Calculated properties

1. Al2GaInSb2As2 [Cm]: TASK electron band mass 0.10 m0